crystal	symmetry	system	theory	average DOS within approximately ±0.4 eV of the Fermi level [states/eV per atom]
tetragonal MgSc$_2$Al$_9$	P4/mmm, #123	neutral Al-on-Mg antisite defect, simulation box of 48 atoms	BEEF-vdW	0.391
rock-salt InP	Fm$\bar{3}$m, #225	N at the P position, 1/16 substitution	BLYP	0.449
Hf2TaAlC3	R3m	-	MS-PBEl	0.346
LiAg4Cu	Amm2	-	HSE06	0.247